Ru11Rh in Amm2 | DFT (r2SCAN) | lattice constant a: 8.530 Å | lattice constant b: 2.702 Å | lattice constant c: 14.06 Å
Hg$_2$ZnTe$_3$ in Imm2, #44, (010) face, 13.8 Å thick film | DFT (r2SCAN) | electron affinity: 4.26 eV
GeSb2Se4, neutral Ge-on-Sb antisite (site 2 of 2) in a sheet, 28-atom cell | hybrid DFT (HSE06) (remark: doubtful) | net spin moment of the cell: 1 μB
Cd$_3$Zn$_2$S$_3$Se$_2$ in R3m, #160, (11$\bar{2}$0) face, 6.1 Å thick film | PET-MAD-S 1.6+D3(BJ) (machine-learned potential) | surface energy: 0.57 J/m2